Simulation summary

r²SCAN ΔSCF on r²SCAN+rVV10 geometries predicts that a surface W atom (bonded to 10 W, and to Mo of the adsorbate; 0.1 Å below the adsorbate-free surface's top heavy atom) beside intact adsorbed MoO2Cl2 on bare W(110) (coverage 0.88 per nm²) (remark: its lab check passed, but had no case like this; partly dissociated, with a bond stretched by over 18%; at best metastable, as a reacted form is lower) has a core-level W 4f7/2 binding energy (from the Fermi level, calibrated to one measured line) of 30.75 eV, a core-level W 4f7/2 binding-energy shift (relative to the substrate's own line) of -0.64 eV, an initial-state part of the W 4f7/2 shift (relative to the substrate's own line) of -0.62 eV and a final-state (screening) part of the W 4f7/2 shift (relative to the substrate's own line) of -0.02 eV.